Computed values

Formula & System & Theory & Remark & Segregation energy from the same sort of site in bulk Al3Sc (negative if bound) (most stable site) [eV] \\
\hline
L12 Al$_{3}$Sc Σ5 (310)[001] STGB containing Cu substituted for Sc & 0.95 solute atoms per nm² & r2SCAN & not checked against measurements & -1.01 \\